Computed values

| Crystal | Case | Method | Remark | Result |
|---|---|---|---|---|
| model SiOCH: methylated a-SiO2, 2.8 Si-CH3 nm⁻², 1.4 OH nm⁻² | reaction O-H* + RuCp2 → O-Ru(C5H5)* + CpH (RuCp2 = bis(cyclopentadienyl)ruthenium) at a full inhibitor layer of butylphosphonic acid (bound by BuPO3H2 + OH* → PC4H10O3* + H2O; 0.7 per nm²), A = 1.45 nm² per cell | r2SCAN+rVV10 | not checked against measurements; one patch of a glass that a learned potential made; the slab may have a lower form | ΔETS (vs. separated reactants) 1.81 eV; reaction barrier from the adsorbed state 2.57 eV; shift of the transition-state energy by the inhibitor, inhibited less uninhibited surface, each at its best site 0.46 eV; ΔE_rxn (separated reactants → adsorbed products) 1.03 eV; ΔEr for non-interacting reactants going to non-interacting products 2.62 eV |
| bare Ru(0001) surface | reaction Hf(NMe2)4 → C8H23HfN4* + H* (by C-H scission; Hf(NMe2)4 = tetrakis(dimethylamido)hafnium) at a full inhibitor layer of trimethoxy(propyl)silane (bound by Si(nPr)(OMe)3 → SiC6H15O3* + ½ H2; 1.9 per nm²), less one molecule per cell,, A = 1.57 nm² per cell | r2SCAN+rVV10 | not checked against measurements; an unconfirmed saddle | ΔETS (vs. separated reactants) -1.77 eV; reaction barrier from the adsorbed state 0.28 eV; shift of the transition-state energy by the inhibitor, inhibited less uninhibited surface, each at its best site 1.80 eV |
| amorphous Si3N4 with 4.3 NH2 and 4.3 NH per nm² | reaction N-H* + MoO2Cl2 → N-MoO2Cl* + HCl at a full inhibitor layer of butyltrihydroxysilane (bound by Si(nBu)(OH)3 + NH2* → SiC4H11O3* + NH3; 3.4 per nm²), less one molecule per cell,, 1.16 nm² cell | optB88-vdW//r2SCAN+rVV10 | not checked against measurements; an unconfirmed saddle; its edge-sharing tetrahedra may be unusually reactive; one patch of a glass that a learned potential made; the reference layer relaxed to a lower form; the slab has a lower form | ΔETS (vs. separated reactants) -1.02 eV; reaction barrier from the adsorbed state 0.33 eV |
| amorphous HfO2 film surface with an areal OH density of 6.7/nm² | reaction O-H* + HfCp2Me2 → O-Hf(C5H5)Me2* + CpH (HfCp2Me2 = bis(cyclopentadienyl)dimethylhafnium) at a full inhibitor layer of trimethoxy(propyl)silane (bound by Si(nPr)(OMe)3 + H* → SiC5H13O2* + CH4O; 2.5 per nm²), A = 1.19 nm² per cell | rev-vdW-DF2//r2SCAN+rVV10 | not checked against measurements; from a constrained structure, not a true saddle; one patch of a glass that a learned potential made; other bonds change too | ΔETS (vs. separated reactants) 3.47 eV; reaction barrier from the adsorbed state 4.07 eV; shift of the transition-state energy by the inhibitor, inhibited less uninhibited surface, each at its best site 3.24 eV |
| bare W(110) | reaction MoCl5 → MoCl4* + Cl* at a full inhibitor layer of bis(dimethylamino)dimethylsilane (bound by SiMe2(NMe2)2 → SiC4H12N* + C2H6N*; 1.3 per nm²), 1.48 nm² cell | rev-vdW-DF2//r2SCAN+rVV10 | not checked against measurements; an unconfirmed saddle; the inhibitors move aside, over an unknown barrier | ΔETS (vs. separated reactants) -3.54 eV; shift of the transition-state energy by the inhibitor, inhibited less uninhibited surface, each at its best site 2.60 eV |
| amorphous phase of Al2O3 | reaction Al-O + H2S → Al-SH + H-O of one molecule with one Al-O bond, lowest-lying among such bonds considered | r2SCAN+rVV10 | barely checked against measurements; a learned potential made the glass; probably about 0.2 eV too low, to judge by coupled cluster on molecules; the search is unsure in glasses with a metal; the molecule may have easier ways to react; the attacked bond doesn't fully break; a higher saddle may lie on the way | relative TS energy ΔETS (w.r.t. the gas-phase reactant and guest-free glass) 0.79 eV |
| bare Cu(111) surface | reaction HfCl4 → HfCl3* + Cl* at a full inhibitor layer of ethanol (bound by EtOH → C2H5O* + ½ H2; 4.7 per nm²), less one molecule per cell,, A = 1.48 nm² per cell | r2SCAN+rVV10 | not checked against measurements; the inhibitors move aside, over an unknown barrier | ΔETS (vs. separated reactants) -2.12 eV; shift of the transition-state energy by the inhibitor, inhibited less uninhibited surface, each at its best site -1.01 eV; ΔE_rxn (separated reactants → adsorbed products) -2.28 eV |